DFT results

Zn diffusion along the Σ13 (31-40)[0001] symmetric tilt grain boundary in hcp Ru by DFT (r2SCAN) (remark: this method missed its lab check) -> migration barrier of the Zn_Ru–V_Ru complex in the [0001] direction 1.70 eV, migration barrier of the Zn_Ru–V_Ru complex in the [5-720] direction 1.66 eV, Zn interstitial(cy) migration barrier along [0001] 1.30 eV, Zn interstitial(cy) migration barrier along [5-720] 1.98 eV